At the r²SCAN level, an Y-on-Sc substitution (next to 12 Ga) in Sc3Cu2Ga9 (Immm) (11.1% Y) shows an a-axis length of 4.020 angstrom, a b-axis lattice constant of 9.760 angstrom, a lattice parameter c of 11.81 angstrom, an average of the 12 shortest interatomic distances from the doping site of 3.093 angstrom and a volumetric strain based on volume per atom of 0.934 %.
According to r²SCAN, Ni6In2C (P4/mmm) has an a-axis length of 3.814 angstrom and a lattice parameter c of 7.374 angstrom.
According to GGA-PBEsol, a (001) film of SrIrIn2 (about 8 Å thick) has an a-axis length of 4.311 angstrom, a b-axis lattice constant of 10.87 angstrom, a mean nearest-neighbour (NN) spacing of 2.791 angstrom and a vertical height h between the lowest and highest atoms of 6.962 angstrom.
According to r²SCAN, Ga3AlP2Sb2 (P3m1) has an a-axis length of 4.091 angstrom, a lattice parameter c of 13.55 angstrom, a ρ_calc of 4.580 g/cc, a mean nearest-neighbour (NN) spacing of 2.449 angstrom and a separation of the closest pair of atoms of 2.369 angstrom.